We ran HSE06 on interstitial O near the interface of amorphous SiO₂ on amorphous InGaZnO₄ (model 2) (amorphous InGaZnO₄ side of interface 2, depth 1.1 Å, bound to 2 In and 1 Zn in the +2 charge state, 2 In and 1 Zn in the -2 state) (remark: one site in one model; a metastable level; the glass itself may hold the carrier; the defect moves or rebonds away from this site; not converged with the cell's size; this method missed its lab check; includes rebonding) and found that its ΔQ = (Σ m_i ΔR_i²)^½ between charge states 0 and -1 is 21.7 amu^½ Å.
When a substitutional Na impurity at the Ga site (NaGa) in α-GaN (spin-polarized, total moment 1 μB at charge state -1 and 0 μB at charge state -2) is calculated with DD-r2SCAN, the ΔQ in the one-dimensional configuration coordinate diagram (-1/-2) is 1.69 amu^½ Å and the maximum ionic displacement between the -1 and -2 charge states is 0.11 Å.
We ran HISS on the Ge vacancy (VGe) in zinc-blende SiGe (space group No. 216) (ordered-alloy cell, N↑ − N↓ equivalent to 0 μB with defect charge 0 and 1 μB with defect charge -1) (remark: the same atoms are lower as another defect; the spin is unsure) and found that its ΔQ in the one-dimensional configuration coordinate diagram (0/-1) is 3.80 amu^½ Å and its maximum ionic displacement between the 0 and -1 charge states is 0.24 Å.
When Rh on Zr's site in monoclinic ZrO2 (space group P21/c) (net spin 0 μB at charge -1 and 1 μB at charge -2) is calculated with DD-r2SCAN (remark: one charge is never the lowest (negative U)), the ΔQ in the one-dimensional configuration coordinate diagram (-1/-2) is 2.47 amu^½ Å and the maximum ionic displacement between the -1 and -2 charge states is 0.30 Å.
When interstitial H near the interface of amorphous HfO2 on monolayer MoS2 (0.3 Å into the monolayer MoS2 from interface 1, bonded to 1 O at charge +1, bonded to 1 Hf at charge -1) is calculated with HSE06+D3(BJ) (remark: one site in one model; a metastable level; its depth differs with its charge; this method missed its lab check; includes rebonding), the ΔQ = (Σ m_i ΔR_i²)^½ between charge states 0 and -1 is 13.4 amu^½ Å.
When O vacancy in the vicinity of the a-SiO₂/a-Al₂O₃ interface (interface 1, depth 5.2 Å into a-Al₂O₃, 4 aluminum neighbors) is calculated with HSE06 (remark: one site in one model; the glass itself may hold the carrier; not converged with the cell's size; this method missed its lab check; includes rebonding), the ΔQ = (Σ m_i ΔR_i²)^½ between charge states 0 and -2 is 12.7 amu^½ Å.
We ran HSE06 on interstitial Ru in monoclinic HfO2 (space group P21/c) (net spin 1 μB at charge -1 and 0 μB at charge -2) (remark: one charge is never the lowest (negative U)) and found that its ΔQ in the one-dimensional configuration coordinate diagram (-1/-2) is 2.67 amu^½ Å and its maximum ionic displacement between the -1 and -2 charge states is 0.18 Å.
We ran HSE06 on a Si dangling bond (backed by two Si and one O) near the interface of Al2O3 on Si(001) (0.6 Å into the Si from interface 1, the upper (001) face of Si against Al2O3) (remark: one site in one model; this method failed its lab check; includes rebonding) and found that its ΔQ = (Σ m_i ΔR_i²)^½ between charge states 0 and -1 is 6.5 amu^½ Å.
We ran DD-r2SCAN on a substitutional Hg impurity at the Si site (HgSi) in α-quartz SiO₂ (space group No. 154) (overall spin moment 0 μB when the defect charge is 0, 1 μB when it is -1, metastable arrangement when it is 0) and found that its ΔQ in the one-dimensional configuration coordinate diagram (0/-1) is 15.77 amu^½ Å and its maximum ionic displacement between the 0 and -1 charge states is 0.88 Å.
We ran HSE06 on a complex of the O vacancy and a substitutional Sn impurity at the Ga site (VO–SnGa) in InGaZnO₄ (space group No. 10) (ordered-cation model, O site with local environment Ga×2, Zn×2, mean 1.99 Å, N↑ − N↓ equivalent to 1 μB at q = +2 and 0 μB at q = +1) (remark: one charge is never the lowest (negative U); the pair isn't bound at some charges) and found that its ΔQ in the one-dimensional configuration coordinate diagram (+2/+1) is 3.88 amu^½ Å and its maximum ionic displacement between the +2 and +1 charge states is 0.23 Å.
When Ta on a lattice site (TaSi) in diamond cubic Si (space group No. 227) (spin-polarized, total moment 0 μB at charge state +1 and 1 μB at charge state 0) is calculated with HISS, the ΔQ in the one-dimensional configuration coordinate diagram (+1/0) is 10.92 amu^½ Å and the maximum ionic displacement between the +1 and 0 charge states is 0.74 Å.
We ran HSE06 on an O vacancy near the interface of SiO2 on Si3N4 (0.2 Å into the amorphous SiO2 from interface 2, at a site bonded to 2 Si) (remark: one site in one model; the defect moves or rebonds away from this site; this method missed its lab check; includes rebonding) and found that its ΔQ = (Σ m_i ΔR_i²)^½ between charge states +2 and 0 is 11.3 amu^½ Å.
When N on the Al site (NAl) in 2H-AlN (spin-polarized, total moment 0 μB at charge state +2 and 1 μB at charge state +1) is calculated with HISS, the ΔQ in the one-dimensional configuration coordinate diagram (+2/+1) is 3.75 amu^½ Å and the maximum ionic displacement between the +2 and +1 charge states is 0.58 Å.
We ran r2SCAN on interstitial Si (Siᵢ) in 4H-SiC (spin-polarized, total moment 1 μB at charge state -1 and 0 μB at charge state -2) (remark: one charge is never the lowest (negative U)) and found that its ΔQ in the one-dimensional configuration coordinate diagram (-1/-2) is 1.33 amu^½ Å and its maximum ionic displacement between the -1 and -2 charge states is 0.17 Å.
When a substitutional Os impurity at the Al site (OsAl) in α-Al₂O₃ (space group No. 167) (spin-polarized, total moment 2 μB at charge state +1 and 1 μB at charge state 0) is calculated with r2SCAN, the ΔQ in the one-dimensional configuration coordinate diagram (+1/0) is 0.96 amu^½ Å and the maximum ionic displacement between the +1 and 0 charge states is 0.09 Å.
We ran HSE06 on a substitutional Sb impurity at the Si site (SbSi) in β-Si₃N₄ (overall spin moment 1 μB when the defect charge is 0, 0 μB when it is -1, metastable arrangement when it is 0) (remark: it has rearranged away from the named sites; one charge is never the lowest (negative U)) and found that its ΔQ in the one-dimensional configuration coordinate diagram (0/-1) is 1.11 amu^½ Å and its maximum ionic displacement between the 0 and -1 charge states is 0.11 Å.
We ran DD-r2SCAN on a N interstitial defect (Nᵢ) in wurtzite ZnO (spin-polarized, total moment 2 μB at charge state +1 and 1 μB at charge state 0) and found that its ΔQ in the one-dimensional configuration coordinate diagram (+1/0) is 2.60 amu^½ Å and its maximum ionic displacement between the +1 and 0 charge states is 0.15 Å.
When H_i near the a-Al₂O₃/a-In₃GaZn₂O₈ interface (on the a-In₃GaZn₂O₈ side, 6.8 Å from interface 2, bonds: 1 O at charge +1, 1 In and 1 Zn at charge -1) is calculated with HSE06 (remark: one site in one model; one charge is only metastable; this method missed its lab check; includes rebonding), the ΔQ = (Σ m_i ΔR_i²)^½ between charge states +1 and -1 is 9.2 amu^½ Å.
When Cu on a lattice site (CuGe) in α-Ge (spin-polarized, total moment 1 μB at charge state 0 and 2 μB at charge state -1) is calculated with HSE06 (remark: the spin is unsure), the ΔQ in the one-dimensional configuration coordinate diagram (0/-1) is 2.65 amu^½ Å and the maximum ionic displacement between the 0 and -1 charge states is 0.10 Å.
When vanadium (V, which isn't a vacancy) on In's site in bixbyite In2O3 (space group Ia-3) (on the In site with 6 O neighbours at a mean 2.19 Å, net spin 0 μB at charge +2 and 1 μB at charge +1) is calculated with DD-r2SCAN, the ΔQ in the one-dimensional configuration coordinate diagram (+2/+1) is 2.51 amu^½ Å and the maximum ionic displacement between the +2 and +1 charge states is 0.13 Å.
We ran HSE06 on interstitial H near the interface of HfO2/SiO2 on Si0.5Ge0.5(001) strained to Si (6.7 Å into the Si0.5Ge0.5 from interface 1, the upper (001) face of Si0.5Ge0.5 against SiO2, bonded to 1 Ge + 1 Si at charge +1, bonded to 1 Si at charge -1) (remark: one site in one model; one charge is only metastable; this method missed its lab check; includes rebonding) and found that its ΔQ = (Σ m_i ΔR_i²)^½ between charge states 0 and -1 is 6.4 amu^½ Å.
We ran HSE06 on interstitial H near the Si(001)/Si₄O₅N₂ interface (0.1 Å deep in the Si from interface 1, bonds to 1 N at charge +1 vs. 1 Si at charge -1) (remark: one site in one model; this method missed its lab check; includes rebonding) and found that its ΔQ = (Σ m_i ΔR_i²)^½ between charge states +1 and -1 is 5.3 amu^½ Å.
When interstitial H near the interface of SiO2 on Si0.75Ge0.25(001) strained to Si (6.8 Å into the Si0.75Ge0.25 from interface 2, bonded to 1 Ge + 1 Si at charge +1, bonded to 1 Si at charge -1) is calculated with HSE06 (remark: one site in one model; its depth differs with its charge; this method missed its lab check; includes rebonding), the ΔQ = (Σ m_i ΔR_i²)^½ between charge states +1 and -1 is 6.9 amu^½ Å.
When interstitial hydrogen close to the interface between Al₂O₃ and GaN(0001) (within GaN at 1.3 Å from interface 1, formed by its Ga face (0001) and Al₂O₃, bonding changes from 1 N at charge +1 to 1 Ga at charge -1) is calculated with HSE06 (remark: one site in one model; its depth differs with its charge; this method missed its lab check; includes rebonding), the ΔQ = (Σ m_i ΔR_i²)^½ between charge states +1 and -1 is 7.4 amu^½ Å.